Calculated properties

Crystal & Space group & Case & Theory & Remark & Result \\
\hline
clean Cu(111) & - & reaction Ru(EtCp)2 → Ru(EtCp)* + EtCp* (Ru(EtCp)2 = bis(ethylcyclopentadienyl)ruthenium) at a full inhibitor layer of acetic acid (bound by AcOH → C2H3O2* + ½ H2; 6.7 per nm²), less one molecule per cell,, 1.48 nm² cell & rev-vdW-DF2//r²SCAN+rVV10 & not checked against measurements; an unconfirmed saddle; the inhibitors move aside, over an unknown barrier & apparent activation energy relative to the separated reactants 3.17 eV; ΔE‡ (from the adsorbed state) 3.76 eV; shift of the transition-state energy by the inhibitor, inhibited less uninhibited surface, each at its best site 3.07 eV \\
InGaZnO4 quenched into the amorphous state at 270 K ps⁻¹ & - & O atom (bonded to 2 In and 2 Zn at 1.97 to 2.35 Å), defect-free, quenched sample 4 & r²SCAN & such values missed their lab check; a learned potential made the glass & C_Q(¹⁷O) 2.83 MHz; electric field gradient asymmetry parameter 0.64 \\
tantalum iodide TaI4 & P-1, triclinic & - & rev-vdW-DF2 & not checked against measurements & Gibbs free energy of formation at 200 °C from solid Ta and I2 gas at 1 bar (harmonic approximation) -0.432 eV per atom; Gibbs free energy of formation at 300 °C from solid Ta and I2 gas at 1 bar (harmonic approximation) -0.370 eV per atom; Gibbs free energy of formation at 400 °C from solid Ta and I2 gas at 1 bar (harmonic approximation) -0.309 eV per atom \\
dried amorphous SiO2 with 1.4 × 10¹⁴ free OH/cm² and strained, exposed surface Si & - & reaction Hf(NEtMe)4 → Hf(NEtMe)3* + NEtMe* (with further changes of bonds, opening one of the surface's Si-O bonds; Hf(NEtMe)4 = tetrakis(ethylmethylamido)hafnium), 1.45 nm² cell, gas at 10 Pa & transition-state theory on rev-vdW-DF2//r²SCAN+rVV10 & this method missed its lab check on sticking probabilities; a higher saddle may lie on the way; an upper limit; no saddle was found; one patch of a glass that a learned potential made; the slab has a lower form & log10 of the reactive sticking probability at 250 °C 0.0 \\
Ge2Si≡Si• center near the interface of HfO2/SiO2 with Si0.75Ge0.25(001) coherently strained to Si & - & 0.6 Å into the Si0.75Ge0.25 from interface 4, the lower (001) face of Si0.75Ge0.25 against SiO2, total charge +1, reaction: Si-H → bare Si + H in a nearby bond & r²SCAN & one path at one site in one model; the same calculation in HSE06 missed its lab check & reverse barrier 0.73 eV \\
the reaction CH2CH* → CH2C* + H* on Al/Ir-terminated IrAl(110) & - & - & r²SCAN+rVV10//rev-vdW-DF2 & the same calculation in rev-vdW-DF2 missed its lab check & intrinsic activation energy of the surface step, from the adsorbed reactant 0.55 eV \\
bare TiN(100) & - & bis(ethylcyclopentadienyl)ruthenium adsorbed on a full inhibitor layer of 3-hexyne (bound by hexyne → C6H9* + ½ H2; 2.8 per nm²), less one molecule per cell,, 1.78 nm² cell & r²SCAN+rVV10 & not checked against measurements; its electronic state is in doubt & adsorption energy for molecular (undissociated) adsorption, negative if favourable -1.06 eV \\
Si3N4 (amorphous, 4.3 F and 4.3 NH per nm² of surface) & - & reaction N-H* + HfCp(NMe2)3 → N-Hf(C5H5)(NMe2)2* + HNMe2 (HfCp(NMe2)3 = (cyclopentadienyl)tris(dimethylamido)hafnium), 1.16 nm² cell & optB88-vdW//r²SCAN+rVV10 & r2SCAN+rVV10 missed its lab check on barriers; crowded by its periodic images; its edge-sharing tetrahedra may be unusually reactive; one patch of a glass that a learned potential made; other bonds change too; the slab has a lower form & apparent activation energy relative to the separated reactants -0.55 eV \\
hydrogen interstitial (H_i) in a-In-Ga-Zn-O with In:Ga:Zn = 4:1:1 & - & 174-atom sample no. 7 & HSE06 (relaxed in HSE06) + transition-state theory with r²SCAN prefactors & a learned potential made the glass; the activation energy is too high, to judge by measurements; corrected for the glass's own relaxation & activation energy of the defect diffusion coefficient, charge +1, 100–400 °C 1.07 eV; log10 of the pre-exponential factor of the diffusion coefficient in cm²/s, q = +1, from 100 to 400 °C -1.2 \\
gas-phase dissociative electron attachment e⁻ + WCp(CO)2(NO) → WCp(CO)(NO)⁻ + CO & - & - & PBE0-D3(BJ)//ωB97X-D3(BJ) & not checked against measurements & thermochemical threshold at 0 K 1.21 eV \\
ZnO (space group P63mc) with 2.08% Ti occupancy of the Zn sites (8.8×10²⁰ Ti atoms per cm³) & - & periodic array of neutral dopants, at the undoped r2SCAN lattice, no spin-orbit coupling & TASK on r²SCAN geometries & not checked against measurements & mean energy of the second-lowest minority-spin Ti d level in the conduction band (above the valence band edge) 4.98 eV; bottom of the second-lowest minority-spin Ti d level in the conduction band (above the valence band edge) 4.54 eV; top of the second-lowest minority-spin Ti d level in the conduction band (above the valence band edge) 5.40 eV; filling of the second-lowest minority-spin Ti d level in the conduction band 0.0 %; share on Ti of the second-lowest minority-spin Ti d level in the conduction band 61 % \\
the gas-phase reaction WCp(CO)2(NO) → WCp(CO)(NO) + CO & - & - & r²SCAN-D4//PBE0-D3(BJ) & this method missed its lab check; a ground state's spin is unsure & bond-breaking enthalpy at 298 K 281.5 kJ mol⁻¹ \\
Si–Si oxidation in SiH2(OH)–SiH2OH (Si cluster model) by CH3COOOH(aq) & - & 3 further explicit waters, etchant at 1 mol/L, an alternative to the lowest path found, one-step oxidation & r²SCAN-D4/SMD//B3LYP-D4 & this method missed its lab check & Gibbs energy of activation at 25 °C taken as the largest increase from the reactants or any preceding minimum 47.2 kJ mol⁻¹ \\
HfO2:Mg (Pca2₁, 3.12% cation-site substitution, 1.56% of O sites vacant for charge balance) & - & (111) film at +2% biaxial strain, one quasi-random Hf31MgO63 cell, uniform polarization reversal through the tetragonal structure & r²SCAN & the same calculation in r2SCAN+rVV10 missed its lab check; the tetragonal structure is distorted; real films switch at far lower fields & intrinsic coercive field for forward switching, from the steepest slope of the energy path 13.3 MV/cm; homogeneous-switching coercive field from the path's steepest slope, backward 10.9 MV/cm \\
(010)-oriented β-Ga2O3 with a hydroxylated surface (5.8 bridging and 5.8 terminal OH per nm²), treated with HCl to an adsorbed density of 4.4 nm⁻² & - & 1.37 nm² cell & r²SCAN+rVV10 & from a provisional projection & mean ICOHP per Cl-Ga bond, added Cl with 1 Ga neighbors -4.60 eV; avg. Cl-Ga bond order from ICOBI, added Cl on 1 Ga 0.54 \\
Nd-doped zinc-blende AlN (25% of cations replaced) & - & stress-free, one quasi-random Al36Nd12N48 cell & r²SCAN+rVV10 & - & ECN(Al) 3.9; average bond length of Al 1.921 Å; ECN(Nd) 4.0; average bond length of Nd 2.302 Å; ECN(N) 3.3; average bond length of N 1.939 Å \\
pre-reaction complex of the gas-phase protolysis NiCl2 + HCOOH → Ni(HCOO)Cl + HCl & - & triplet & PW6B95-D3(BJ)//ωB97X-D3(BJ) & not checked against measurements & H_rel (298 K, separated reactants as zero) -94.6 kJ mol⁻¹ \\
gallium nitride GaN & - & substitutional manganese impurity at the gallium site (MnGa) & r²SCAN with HSE06 band edges & this method missed its lab check & most positive thermodynamically stable charge state 2 e; lowest thermodynamically stable charge state -1 e \\
gas-phase dissociative electron attachment e⁻ + SnCl3(NHtBu) → SnCl2(NHtBu) + Cl⁻ & - & - & ωB97M-V//ωB97X-D3(BJ) & not checked against measurements & thermochemical threshold at 0 K 0.02 eV \\
gaseous WCl4(NH2)⁻ & - & anion of: amidotetrachlorotungsten & ωB97M-V//ωB97X-D3(BJ) & - & spin multiplicity of the lowest electronic state 3 \\
GaF3(01-12) plus one GaF3 unit & - & reaction Ga(CH3)* + 2 F* → GaF2(CH3)(g) at the added Ga atom (originally bonded to 6 F), 2.01 nm² cell & RPBE//r²SCAN+rVV10 & not checked against measurements & desorption energy of the volatile etch product 1.08 eV \\
a free-standing (100) film of 8 cation layers cut from tetragonal (P42/nmc) ZrO2 & - & indexed on a 3.6 × 3.6 × 5.2 Å cell, with 3 H2O taken up on each face per 37 Å² cell & r²SCAN+rVV10 & not checked against measurements & mean cation–anion bond length in cation layer 1 (numbered from the surface, average of the two faces) 2.125 Å; mean cation–anion bond length in cation layer 2 (numbered from the surface, average of the two faces) 2.170 Å; mean cation–anion bond length in cation layer 3 (numbered from the surface, average of the two faces) 2.154 Å; mean cation–anion bond length in cation layer 4 (numbered from the surface, average of the two faces) 2.158 Å \\
amorphous indium gallium zinc oxide with an atomic ratio of In:Ga:Zn = 2:2:1 & - & O atom (bonded to 1 In and 2 Ga at 1.85 to 2.09 Å), defect-free, quenched sample 5 & LAK on r²SCAN geometries & such values missed their lab check; a learned potential made the glass & C_Q(¹⁷O) 5.29 MHz \\
sulfur-substituted Zn0.67Mg0.33O in the wurtzite structure at an anion-site concentration of 2.08% & - & stress-free, one quasi-random Zn32Mg16O47S cell & LDA & not checked against measurements & static dielectric tensor component ε11 = ε22 at constant strain (3 ∥ c) 7.65; low-frequency dielectric constant for E ∥ c, clamped cell 8.63 \\
bare W(110) & - & reaction [C11H19O2]* + Hf(NMe2)4 → NMe2* + [C11H19O2]Hf(NMe2)3* (Hf(NMe2)4 = tetrakis(dimethylamido)hafnium) at a full inhibitor layer of 2,2,6,6-tetramethyl-3,5-heptanedione (enol) (bound by Hthd → C11H19O2* + ½ H2; 1.3 per nm²), 1.48 nm² cell & optB88-vdW//r²SCAN+rVV10 & not checked against measurements; from a constrained structure, not a true saddle & apparent activation energy relative to the separated reactants 4.14 eV; ΔE‡ (from the adsorbed state) 5.23 eV \\
HfO2/SiO2/Si(001) & - & mean line of the regular O atoms inside the amorphous SiO2 on the channel's lower face in a stack & HSE06 ΔSCF & one small model of the interface; includes this model's interface dipole & O 1s BE (vs. Si VBM, calibrated to one measured peak) 532.02 eV \\
reaction Pt(MeCp)* + H* → Pt* + MeCpH* on Pt(111) & - & MeCpH: 1-methylcyclopentadiene & rev-vdW-DF2 & this method missed its lab check & activation barrier with respect to the separately adsorbed reactants 1.17 eV \\
surface reaction CHC_ads → CH_ads + C_ads at the Al/Ni-terminated (110) surface of NiAl & - & - & rev-vdW-DF2 & this method missed its lab check; the saddle has no imaginary mode on a rigid slab & intrinsic activation energy of the surface step, from the adsorbed reactant 1.48 eV \\
mono-H-terminated Si(111), one H per top-layer Si & - & etch step (*Si)SiCl3 → *SiCl + SiCl2(g) (SiCl2 leaving; once the site has reacted with 2 HCl), 1.15 nm² cell & transition-state theory on HSE06-D3(BJ)//r²SCAN+rVV10 with a CCSD(T) cluster correction & r2SCAN+rVV10 missed its lab check on barriers & log10(k/s⁻¹) for barrier crossing at 25 °C -21.8; log10(k/s⁻¹) for barrier crossing at 250 °C -6.7; log10(k/s⁻¹) for barrier crossing at 600 °C 1.3 \\
Ru & P6_3/mmc, hexagonal & unsupported (10-10) film with a thickness of 0.7 nm, made, 6 atomic layers, both faces Ru-terminated and cut 0.78 Å above the next layer, with 8.7 O atoms/nm² adsorbed in an ordered layer on the top face & PBEsol on rescaled r²SCAN geometries & functionals differ widely on its moments & N(EF) per atom of the conductor 1.51 states/(eV atom) \\
a-TiO2 with an OH site density of 4.1 sites/nm² & - & Hf(NO3)4 adsorbed, 1.46 nm² cell & r²SCAN+rVV10 & not checked against measurements; one patch of a glass that a learned potential made & adsorption energy for molecular (undissociated) adsorption, negative if favourable -1.83 eV \\
thermal CoSi ALD with the precursor [Co(tmeda)Cl2] pulsed before the co-reactant SiH4 on the mixed Co–Si termination of CoSi(100) & - & doses: 10 Pa for 2 s then 100 Pa for 10 s, with 5 s purges, tmeda: tetramethylethylenediamine & a mean-field microkinetic model on r²SCAN+rVV10//rev-vdW-DF2 (worse than guessing on published processes) & this model missed its lab check; growth from the precursor alone may be false; the precursor already loosens a ligand as it lands; the model has no sink for the precursor's carbon, so any that stays limits growth; some by-products' volatility is assumed; the slab's lower magnetic state isn't used; self-limited growth, off the film's composition, with solid C favoured & net Co GPC at 300 °C 6.6 atoms/nm²; net Si GPC at 300 °C 13 atoms/nm² \\